compound & case & theory & remark & result \\
\hline
thermal ALD of Ru on Ru(0001) from Ru(tmm)(CO)3, then chd & doses: 10 Pa for 2 s then 100 Pa for 10 s, with 5 s purges, chd: 1,3-cyclohexadiene, tmm: trimethylenemethane & a mean-field microkinetic model on rev-vdW-DF2 (worse than guessing on published processes) & this model missed its lab check; the model has no sink for the precursor's carbon, so any that stays limits growth; no growth of Ru, with solid C favoured; that may be false, as this functional puts deposition too far uphill; the precursor alone deposits more if its residues can form a compound & net Ru GPC at 400 °C 0.00 atoms/nm² \\
thermal ALD of RuSi on Ru/Si-terminated CsCl-type RuSi(110) from Ru(acac)2(CO)2, then SiH4 & doses: 10 Pa for 2 s then 100 Pa for 10 s, with 5 s purges, acac: acetylacetonate & a mean-field microkinetic model on rev-vdW-DF2 (worse than guessing on published processes) & this model missed its lab check; the model has no sink for the precursor's carbon, so any that stays limits growth; saturation is unsure, as dense layers rebuild the surface; no growth of RuSi, with solid SiO2 favoured; that may be false, as this functional puts deposition too far uphill & net Ru GPC at 100 °C 0.00 atoms/nm²; net Si GPC at 100 °C 0.00 atoms/nm²; net Ru GPC at 200 °C 0.00 atoms/nm²; net Si GPC at 200 °C 0.00 atoms/nm²; net Ru GPC at 300 °C 0.00 atoms/nm²; net Si GPC at 300 °C 0.00 atoms/nm² \\